Computed values

MACE-MPA-0 (machine-learned potential) predicts that Mn2Fe5In (I4/mmm) (constrained to the Mn2Fe5Al lattice) has a G_H of 65.29 GPa, an E_VRH of 177.1 GPa, a single-crystal elastic constant C11 of 337.2 GPa, a single-crystal elastic constant C12 of 65.54 GPa, a single-crystal elastic constant C13 of 209.6 GPa and a single-crystal elastic constant C33 of 249.9 GPa. PET-OMAD-S (machine-learned potential) gives BaZn2As2 (P-3m1) a G_H of 29.97 GPa, an E_VRH of 75.40 GPa, a single-crystal elastic constant C11 of 99.11 GPa, a single-crystal elastic constant C12 of 22.37 GPa, a single-crystal elastic constant C13 of 30.52 GPa and a single-crystal elastic constant C33 of 102.8 GPa. PBEsol gives NaBaZnBi (F-43m) a G_H of 11.86 GPa, an E_VRH of 30.92 GPa, a single-crystal elastic constant C11 of 42.54 GPa, a single-crystal elastic constant C12 of 18.07 GPa and a single-crystal elastic constant C44 of 11.62 GPa. PET-OMat-S (machine-learned potential) gives AuCu2Ag (P4/mmm) a G_H of 32.38 GPa, an E_VRH of 89.37 GPa, a single-crystal elastic constant C11 of 166.0 GPa, a single-crystal elastic constant C12 of 92.27 GPa, a single-crystal elastic constant C13 of 116.7 GPa and a single-crystal elastic constant C33 of 134.6 GPa. MACE-MPA-0 (machine-learned potential) gives Fe3Pt2PdNi6 (Pmm2) a G_H of 92.90 GPa, an E_VRH of 241.8 GPa, a Poisson's ratio (Voigt–Reuss–Hill average) of 0.301, a longitudinal wave speed c_L in a polycrystal of 5.390 km s⁻¹, a transverse elastic wave velocity in the polycrystal of 2.873 km s⁻¹ and a θ_D from elastic constants of 411.8 K. PET-OMAD-S (machine-learned potential) predicts that Nb3TiGe2Sn2 (P3m1) has a G_H of 67.12 GPa, an E_VRH of 171.1 GPa, a single-crystal elastic constant C11 of 178.4 GPa, a single-crystal elastic constant C12 of 88.24 GPa, a single-crystal elastic constant C13 of 104.4 GPa and a single-crystal elastic constant C33 of 193.1 GPa. SevenNet-0 (machine-learned potential) predicts that K2FeFCl4 (P4/mmm) (remark: not the ground state) has a G_H of 9.67 GPa, an E_VRH of 24.74 GPa, a single-crystal elastic constant C11 of 28.95 GPa, a single-crystal elastic constant C12 of 5.85 GPa, a single-crystal elastic constant C13 of 12.38 GPa and a single-crystal elastic constant C33 of 63.99 GPa. SevenNet-l3i5 (machine-learned potential) gives Ti6SiGe5 (C2) a G_H of 63.89 GPa, an E_VRH of 164.1 GPa, a Poisson's ratio (Voigt–Reuss–Hill average) of 0.284, a longitudinal wave speed c_L in a polycrystal of 6.010 km s⁻¹, a transverse elastic wave velocity in the polycrystal of 3.298 km s⁻¹ and a θ_D from elastic constants of 434.6 K. PET-OMat-S (machine-learned potential) predicts that Hf4Se3S (C2) has a G_H of 81.02 GPa, an E_VRH of 203.3 GPa, a Poisson's ratio (Voigt–Reuss–Hill average) of 0.255, a longitudinal wave speed c_L in a polycrystal of 4.774 km s⁻¹, a transverse elastic wave velocity in the polycrystal of 2.739 km s⁻¹ and a θ_D from elastic constants of 340.1 K. PET-OMat-S (machine-learned potential) predicts that Nb2VSi2 (P4/mbm) has a G_H of 110.2 GPa, an E_VRH of 276.5 GPa, a single-crystal elastic constant C11 of 307.8 GPa, a single-crystal elastic constant C12 of 131.0 GPa, a single-crystal elastic constant C13 of 128.9 GPa and a single-crystal elastic constant C33 of 295.0 GPa. PET-OMAD-S (machine-learned potential) gives PdBr2 (Pa-3) a G_H of 19.38 GPa, an E_VRH of 53.54 GPa, a single-crystal elastic constant C11 of 100.8 GPa, a single-crystal elastic constant C12 of 62.54 GPa, a single-crystal elastic constant C44 of 19.54 GPa and a Poisson's ratio (Voigt–Reuss–Hill average) of 0.382. PET-OMat-S (machine-learned potential) gives Ni5BiIn9 (P31m) a G_H of 14.69 GPa, an E_VRH of 41.13 GPa, a single-crystal elastic constant C11 of 106.2 GPa, a single-crystal elastic constant C12 of 57.72 GPa, a single-crystal elastic constant C13 of 53.51 GPa and a single-crystal elastic constant C33 of 81.47 GPa. SevenNet-0 (machine-learned potential) predicts that Hf3TiO2 (C2/m) has a G_H of 46.91 GPa, an E_VRH of 123.7 GPa, a Poisson's ratio (Voigt–Reuss–Hill average) of 0.318, a longitudinal wave speed c_L in a polycrystal of 3.917 km s⁻¹, a transverse elastic wave velocity in the polycrystal of 2.023 km s⁻¹ and a θ_D from elastic constants of 274.3 K. MACE-MPA-0 (machine-learned potential) gives NaLaTi2O6 (P4/mmm) a G_H of 95.52 GPa, an E_VRH of 245.3 GPa, a single-crystal elastic constant C11 of 330.8 GPa, a single-crystal elastic constant C12 of 100.6 GPa, a single-crystal elastic constant C13 of 130.3 GPa and a single-crystal elastic constant C33 of 319.3 GPa. PET-OMat-S (machine-learned potential) predicts that TaRhNiZn (I-4m2) has a G_H of 65.86 GPa, an E_VRH of 177.9 GPa, a single-crystal elastic constant C11 of 233.9 GPa, a single-crystal elastic constant C12 of 192.4 GPa, a single-crystal elastic constant C13 of 159.5 GPa and a single-crystal elastic constant C33 of 300.2 GPa. PBEsol gives CsAuS (Cmcm) a G_H of 6.27 GPa, an E_VRH of 16.41 GPa, a Poisson's ratio (Voigt–Reuss–Hill average) of 0.309, a longitudinal wave speed c_L in a polycrystal of 1.919 km s⁻¹ and a transverse elastic wave velocity in the polycrystal of 1.009 km s⁻¹. vdW-DF2 predicts that Li2MgI4 (Cmmm) has a G_H of 11.89 GPa, an E_VRH of 29.86 GPa, a Poisson's ratio (Voigt–Reuss–Hill average) of 0.256, a longitudinal wave speed c_L in a polycrystal of 3.006 km s⁻¹ and a transverse elastic wave velocity in the polycrystal of 1.721 km s⁻¹. PET-OMat-S (machine-learned potential) gives La3Rh2ZnGa2 (Ima2) a G_H of 12.33 GPa, an E_VRH of 34.48 GPa, a largest normal-mode wavenumber at the simulation cell's Brillouin-zone center of 167.1 cm^-1, a relative energy E_rel (reference: Amm2 ordering) of -3.012 meV/atom, a Poisson's ratio (Voigt–Reuss–Hill average) of 0.399 and a longitudinal wave speed c_L in a polycrystal of 3.168 km s⁻¹. r2SCAN predicts that In2Al4As5P (P3m1) (constrained to the Ga2Al4As5P lattice) has a G_H of 37.70 GPa, an E_VRH of 100.1 GPa, a single-crystal elastic constant C11 of 151.3 GPa, a single-crystal elastic constant C12 of 75.64 GPa and a single-crystal elastic constant C13 of 59.12 GPa. PET-OMat-S (machine-learned potential) gives Fe2InSe2 (I4/mmm) a G_H of 17.49 GPa, an E_VRH of 41.60 GPa, a single-crystal elastic constant C11 of 32.72 GPa, a single-crystal elastic constant C12 of 7.64 GPa, a single-crystal elastic constant C13 of 20.78 GPa and a single-crystal elastic constant C33 of 56.02 GPa. PET-OMat-S (machine-learned potential) gives Ni4AgSe8 (F-43m) a G_H of 19.53 GPa, an E_VRH of 52.71 GPa, a single-crystal elastic constant C11 of 76.86 GPa, a single-crystal elastic constant C12 of 48.98 GPa, a single-crystal elastic constant C44 of 24.48 GPa and a Poisson's ratio (Voigt–Reuss–Hill average) of 0.349. MACE-MPA-0 (machine-learned potential) gives Cu2Ga2STe3 (Pc) (P1 order with 42% unlike pairs) a G_H of 22.33 GPa, an E_VRH of 58.22 GPa, a largest normal-mode wavenumber at the simulation cell's Brillouin-zone center of 268.9 cm^-1, a relative energy E_rel (reference: C2 ordering) of 7.531 meV/atom, a Poisson's ratio (Voigt–Reuss–Hill average) of 0.304 and a longitudinal wave speed c_L in a polycrystal of 3.812 km s⁻¹. PET-OMat-S (machine-learned potential) predicts that Ga2CrTeO8 (Cmmm) has a G_H of 78.99 GPa, an E_VRH of 206.4 GPa, a Poisson's ratio (Voigt–Reuss–Hill average) of 0.306, a longitudinal wave speed c_L in a polycrystal of 6.988 km s⁻¹, a transverse elastic wave velocity in the polycrystal of 3.693 km s⁻¹ and a θ_D from elastic constants of 558.1 K. PET-OMAD-S (machine-learned potential) gives Mg4Rh2PtAu (R-3m) a G_H of 45.86 GPa, an E_VRH of 121.8 GPa, a single-crystal elastic constant C11 of 205.8 GPa, a single-crystal elastic constant C12 of 85.16 GPa, a single-crystal elastic constant C13 of 63.77 GPa and a single-crystal elastic constant C33 of 227.7 GPa. MACE-MPA-0 (machine-learned potential) gives Cs2NaInF6 (Fm-3m) a G_H of 17.60 GPa, an E_VRH of 44.55 GPa, a single-crystal elastic constant C11 of 50.37 GPa, a single-crystal elastic constant C12 of 22.39 GPa, a single-crystal elastic constant C44 of 20.52 GPa and a Poisson's ratio (Voigt–Reuss–Hill average) of 0.266. PET-OMat-S (machine-learned potential) predicts that Mg4Hg2S5Se (P3m1) has a G_H of 16.80 GPa, an E_VRH of 45.39 GPa, a single-crystal elastic constant C11 of 74.96 GPa, a single-crystal elastic constant C12 of 42.88 GPa, a single-crystal elastic constant C13 of 36.51 GPa and a single-crystal elastic constant C33 of 76.07 GPa. MACE-MPA-0 (machine-learned potential) predicts that Fe9Al2Pt (P-3m1) has a G_H of 47.18 GPa, an E_VRH of 128.3 GPa, a single-crystal elastic constant C11 of 264.2 GPa, a single-crystal elastic constant C12 of 113.5 GPa, a single-crystal elastic constant C13 of 80.87 GPa and a single-crystal elastic constant C33 of 297.2 GPa. MACE-MPA-0 (machine-learned potential) gives Ti3Ru5 (Cmmm) a G_H of 78.63 GPa, an E_VRH of 213.2 GPa, a Poisson's ratio (Voigt–Reuss–Hill average) of 0.355, a longitudinal wave speed c_L in a polycrystal of 6.116 km s⁻¹, a transverse elastic wave velocity in the polycrystal of 2.896 km s⁻¹ and a θ_D from elastic constants of 399.1 K. PET-MAD-S 1.6 (machine-learned potential) gives Hf2Se3 (R-3) a G_H of 49.44 GPa, an E_VRH of 121.5 GPa, a single-crystal elastic constant C11 of 129.1 GPa, a single-crystal elastic constant C12 of 32.73 GPa, a single-crystal elastic constant C13 of 54.38 GPa and a single-crystal elastic constant C33 of 132.3 GPa. GFN1-xTB (tight binding) gives Ge2C (C2221) a G_H of 73.32 GPa, an E_VRH of 178.9 GPa, a Poisson's ratio (Voigt–Reuss–Hill average) of 0.220, a longitudinal wave speed c_L in a polycrystal of 5.931 km s⁻¹, a transverse elastic wave velocity in the polycrystal of 3.552 km s⁻¹ and a θ_D from elastic constants of 474.7 K. PET-MAD-S 1.6 (machine-learned potential) predicts that Al7As3Sb4 (R3) has a G_H of 32.57 GPa, an E_VRH of 82.04 GPa, a single-crystal elastic constant C11 of 106.1 GPa, a single-crystal elastic constant C12 of 35.35 GPa, a single-crystal elastic constant C13 of 28.55 GPa and a single-crystal elastic constant C33 of 114.8 GPa. PBEsol gives Ta2Pd2AlIn (P-4m2) a G_H of 68.44 GPa, an E_VRH of 180.1 GPa, a single-crystal elastic constant C11 of 261.6 GPa, a single-crystal elastic constant C12 of 101.0 GPa and a single-crystal elastic constant C13 of 125.9 GPa.